DFT results

the gas-phase dissociation InCl3(OH2) → InCl2(OH2) + Cl by B2GP-PLYP-D3(BJ)//ωB97X-D3(BJ) (remark: not checked against measurements) => bond cleavage energy at 0 K 3.80 eV
vanadium(III) nitride (VN) [P-6m2, hexagonal], Co dopant on a vanadium site (Co_V), chemical potentials bounded by the elemental phases or spontaneous vacancy formation, competing compounds not considered by optB86b-vdW on r²SCAN geometries (remark: not checked against measurements) => dissolution energy of Co from bulk Co (V-rich) 3.48 eV, dissolution energy of Co from bulk Co (N-rich) 0.74 eV
electron-impact cracking of SiFBr2 gas to SiFBr⁺ + Br + 2e⁻ by CCSD(T)//ωB97X-D3(BJ) (remark: not checked against measurements) => Eth (thermochemical, 0 K) 11.87 eV
vanadium disilicide (VSi2) [P6_222, hexagonal], Cu dopant on a vanadium site (Cu_V) by RPBE + defect scattering theory (remark: not checked against measurements; only the initial slope, as a whole at.% may add far less) => direction-averaged residual resistivity per atomic percent in the dilute limit 70.2 μΩ cm per at.%
[HfCl2(OH)2(H2O)2] dissolved in water, distorted octahedral structure, 2S + 1 = 1 by B3LYP-D4/C-PCM with no outer waters => highest harmonic frequency 3850 cm⁻¹
uncovered (0001) face of ruthenium, C atom (bonded to 3 H and N; one of 8 alike) of intact adsorbed Ti(NMe2)4, at a coverage of 0.99/nm² by RPBE ΔSCF on r²SCAN+rVV10 geometries (remark: its lab check passed, but had no case like this) => C 1s XPS peak position on a Fermi-referenced binding-energy scale calibrated with one measured line 285.36 eV
amorphous InGaZnO4, O atom (of a hydroxyl; neighbours Zn at 1.96 Å (which has 4 O), Zn at 2.14 Å (5 O), Ga at 2.30 Å (6 O); H at 0.983 Å; 0.98 Å from the defect) at interstitial H (charge +1; as a hydroxyl; nearest metals Ga at 2.5 Å, Zn at 2.5 Å, Zn at 2.7 Å, Ga at 2.8 Å and Ga at 3.0 Å) by r2SCAN (remark: not checked against measurements; a learned potential made the glass; includes a lasting rearrangement of the glass; without the cell's charged background, about 0.2 eV higher per unit of positive charge; with the core hole its sign may differ) => O 1s XPS binding energy shift (initial-state approximation) referenced to the mean of all O sites in the defect-free film 0.17 eV, initial-state O 1s core-level binding energy shift relative to the same atom in the defect-free structure 0.91 eV
reaction Sc(Me-amd)3* → Sc(Me-amd)2* + Me-amd* on Al/Sc-terminated Al3Sc(111), Me-amd: N,N'-dimethylacetamidinate by rev-vdW-DF2 (remark: this method missed its lab check) => energy barrier for the surface reaction from the adsorbed initial state 0.18 eV, ETS − E(gas-phase reactant) -2.45 eV